Calculated properties

crystal & space group & case & functional & remark & result \\
\hline
amorphous indium-zinc oxide (1:3 In:Zn) & - & In atom (bonded to 5 O; 3.64 Å from the defect) at an O vacancy holding two H (charge +2; as one H on metal and a hydroxyl; the missing O was bonded to 3 In and 1 Zn; nearest metals Zn at 1.7 Å, In at 2.0 Å, In at 2.6 Å, In at 3.0 Å and In at 3.6 Å) & r2SCAN meta-GGA & such values missed their lab check, which had only other elements; a learned potential made the glass & C_Q(¹¹⁵In) 262 MHz; asymmetry parameter η of the electric field gradient tensor 0.47 \\
amorphous In-Ga-Zn oxide (In:Ga:Zn = 2:3:1) & - & O atom (bonded to 1 In and 2 Ga at 1.86 to 2.24 Å), defect-free, quenched sample 6 & r²SCAN with semicore states & such values missed their lab check; a learned potential made the glass; the sign means little, as η is near 1 & C_Q (e²qQ/h) of ¹⁷O 6.33 MHz \\
atomic F adsorbed on Si-terminated C54-TiSi2(111) precovered with 13.2 F per nm² & - & 1.36 nm² cell & rev-vdW-DF2 & the surface itself rearranges; the layer rearranges into a lower form than its reference; the layer has a lower arrangement that the search missed; the search may have missed a lower arrangement of the layer; may include a further rebuilding of the surface; the layer is metastable & q_Bader(ads) -0.84 e; work function shift upon adsorption 0.11 eV; highest harmonic vibrational frequency of the adsorbate 507 1/cm \\
Si(100)-(2×1), with one H on each dimer atom & - & band of the C-C stretch of CH bonded to two C (mixed with the bend of CH bonded to two C; the 2nd highest in wavenumber of 3 such; one mode per cell) at the reacting site after the step Si-H* + CoCp2 → Si-C5H5* + CoH(C5H5), 1.2 nm² cell & rev-vdW-DF2 & the product may have lower forms & harm. freq. 1439 1/cm \\
AlN (aluminium nitride) & - & nearest-neighbor Ga_Al–V_Al pair, charge -2, spin 1/2, about Cs symmetry, nucleus: N with 4 Al at 1.89 to 1.90 Å, 2.89 Å from the atom with the most spin, mean of 2 alike & r²SCAN on HSE06 geometries & in a test radical the isotropic part was over 25% off the all-electron value & ¹⁴N Fermi contact hyperfine constant 4.49 MHz; axial part b of the ¹⁴N hyperfine interaction (A∥ = a_iso + 2b) 2.20 MHz \\
CH3CHOH* on I-precovered Mo(110), 5.3 I nm⁻² & - & 1.12 nm² cell & rev-vdW-DF2 & the layer rearranges into a higher form than its reference, and a lower one may exist & q_Bader(ads) -0.52 e; work function shift upon adsorption -0.19 eV; highest harmonic vibrational frequency of the adsorbate 3464 1/cm \\
beta-gallia & #12 & Ag_Ga, charge +1, spin 1/2, on the Ga site with 6 O at a mean 2.00 Å, about C1 symmetry, nucleus: O with 3 Ga at 1.92 to 2.13 Å and 1 Ag at 2.04 Å, 2.7 Å from the atom with the most spin & HSE06 hybrid DFT & - & Fermi contact hyperfine coupling a_iso of ¹⁷O -13.9 MHz; A_dip(¹⁷O) (A∥ = A_iso + 2A_dip) -7.33 MHz; e²qQ/h for ¹⁷O -5.36 MHz; ηQ 0.46; N↑ − N↓ in the atom's Voronoi cell 0.039 electrons; PAW-sphere s spin population of the atom 0.002 electrons \\
amorphous In-Ga-Zn oxide (In:Ga:Zn = 1:4:1) & - & O atom (neighbours Ga at 1.91 Å (which has 5 O), Ga at 2.02 Å (4 O), In at 2.32 Å (6 O), In at 2.35 Å (6 O); 1.75 Å from the defect) at an O vacancy (charge +2; the missing O was bonded to 3 Ga; nearest metals Ga at 1.6 Å, Ga at 2.3 Å, Ga at 3.0 Å, Ga at 3.2 Å and Ga at 3.3 Å) & LAK with a full core hole on r²SCAN geometries & such values missed their lab check; a learned potential made the glass; includes a lasting rearrangement of the glass & O K-edge absorption onset shift relative to the same atom without the defect -0.45 eV; O K-edge XAS centroid shift vs. the same atom in the defect-free structure -0.09 eV \\
anatase titania & - & nearest-neighbor F_O–N_O pair, charge +1, spin 1/2, about Cs symmetry, nucleus: O with 3 Ti at 1.91 to 2.00 Å, 2.79 Å from the atom with the most spin, mean of 2 alike & r²SCAN on HSE06 geometries & this charge is never the stable one; in a test radical the isotropic part was over 25% off the all-electron value & Fermi contact hyperfine coupling a_iso of ¹⁷O -11.3 MHz; A_dip(¹⁷O) (A∥ = A_iso + 2A_dip) -5.79 MHz \\
a-InGaZnO (In:Ga:Zn = 3:2:1) & - & In atom (bonded to 5 O; to 6 O without the defect; 3.96 Å from the defect) at an O vacancy (charge 0; the missing O was bonded to 4 In; nearest metals In at 1.7 Å, In at 2.1 Å, In at 2.1 Å, In at 2.3 Å and Ga at 3.3 Å) & r2SCAN meta-GGA & such values missed their lab check, which had only other elements; a learned potential made the glass & C_Q(¹¹⁵In) 248 MHz; asymmetry parameter η of the electric field gradient tensor 0.41 \\
Si-O bond breaking by H3PO4(aq) plus H3O⁺(aq) in SiO2 modeled as a Si(OSiH3)3-OH cluster & - & 3 further explicit waters, etchant at 1 mol/L, its parts already together, associative path & PBE0-D3(BJ)/SMD//B3LYP-D4 & this method missed its lab check & ΔG‡(25 °C, largest rise from reactants or any earlier minimum) 68.1 kJ/mol; log₁₀(k_TST/s⁻¹) per bond (25 °C, [preassociated etchant] = 1 M) 0.9 \\
gas-phase reaction between CrO2Cl2 and SiH3 yielding CrO2Cl and SiH3Cl by abstraction & - & - & CCSD(T)//ωB97X-D3(BJ) & the same calculation in ωB97M-V missed its lab check on activation energies; its basis overbinds saddles with such heavy atoms, so the barrier is probably too low & H(TS) − H(separated reactants) at 298 K on the doublet (S = 1/2) surface 9.6 kJ/mol \\
the reaction Ni(CH3C(CH2)CH3)Cl* → NiCl* + CH3C(CH2)CH3* on Al-terminated Ni2Al3(10-11) & - & - & RPBE//rev-vdW-DF2 & this method puts whole depositions too far uphill & energy change of the surface reaction, each species adsorbed on its own -0.32 eV \\
β-trisilicon tetranitride & - & C_Si, net spin 1 μB at charge +1 and 0 μB at charge 0 & DD-r²SCAN & one vibration describes it poorly; from an extrapolated curve; such values missed their lab check & Huang–Rhys S of the final charge state +1 after a vertical transition at the geometry of charge state 0 31 \\
the reaction CH3CH2OH* → CH3CHOH* + H* on Ru(0001) precovered with 1.9 (MeCp) per nm² & - & 1.59 nm² cell & optB88-vdW//rev-vdW-DF2 & the same calculation in rev-vdW-DF2 missed its lab check on clean surfaces' barriers & energy barrier for the surface reaction from the adsorbed initial state 0.99 eV; transition-state energy relative to the separately adsorbed products 1.03 eV \\
rutile stannic oxide & #136 & Ag_Sn, charge -1, spin 1, about D2h symmetry, nucleus: O with 2 Sn at 2.02 Å and 1 Ag at 2.14 Å, 2.14 Å from the atom with the most spin, mean of 4 alike & HSE06 hybrid DFT & - & atomic p spin population ρp (PAW sphere) 0.152 electrons \\